Calculated properties

- gas-phase reaction Ni(Me-amd)2 → Ni(Me-amd) + Me-amd, Me-amd: N,N'-dimethylacetamidinate: a collision-limit estimate on CCSD(T)//PBE0-D3(BJ) with Lindemann falloff (remark: not checked against measurements; the program warned about an electronic state) log₁₀ k_ub (s⁻¹), upper bound at T = 300 °C and p(N2) = 100 Pa -16.1
- the gas-phase reaction Si3H8 → SiH3SiH + SiH4: a collision-limit estimate on ωB97M(2)//PBE0-D3(BJ) with Lindemann falloff (remark: not checked against measurements) log₁₀ k_ub (s⁻¹), upper bound at T = 300 °C and p(N2) = 100 Pa -2.8
- gas-phase reaction SiCl3OCH(CH2N(CH3)2)(CH3) → SiCl3OCH(CH2NCH3)(CH3) + CH3: a collision-limit estimate on CCSD(T)//PBE0-D3(BJ) with Lindemann falloff (remark: not checked against measurements) log₁₀ k_ub (s⁻¹), upper bound at T = 300 °C and p(N2) = 100 Pa -10.4
- gas-phase reaction Ni(tmeda)Cl2 → NiCl2 + tmeda, tmeda: tetramethylethylenediamine: a collision-limit estimate on r²SCAN-D4//PBE0-D3(BJ) with Lindemann falloff (remark: not checked against measurements) log₁₀ k_ub (s⁻¹), upper bound at T = 300 °C and p(N2) = 100 Pa -1.4
- gas-phase reaction Cu(P(CH3)3)Cp → CuCp + P(CH3)3: a collision-limit estimate on PBE0-D3(BJ) with Lindemann falloff (remark: not checked against measurements) log₁₀ k_ub (s⁻¹), upper bound at T = 300 °C and p(N2) = 100 Pa -1.5
- gas-phase reaction MoH2Cp2 → MoH2Cp + Cp: a collision-limit estimate on PBE0-D3(BJ) with Lindemann falloff (remark: not checked against measurements; a ground state's spin is unsure; the products need a change of spin) log₁₀ k_ub (s⁻¹), upper bound at T = 300 °C and p(N2) = 100 Pa -20.8
- gas-phase reaction SiI3OCH(CH3)2 → SiI2OCH(CH3)2 + I: a collision-limit estimate on r²SCAN-D4//PBE0-D3(BJ) with Lindemann falloff (remark: not checked against measurements) log₁₀ k_ub (s⁻¹), upper bound at T = 300 °C and p(N2) = 100 Pa -7.5
- gas-phase reaction Al(C2H5)2(CH3O) → Al(C2H5)(CH3O) + C2H5: a collision-limit estimate on r²SCAN-D4//PBE0-D3(BJ) with Lindemann falloff (remark: not checked against measurements) log₁₀ k_ub (s⁻¹), upper bound at T = 300 °C and p(N2) = 100 Pa -6.2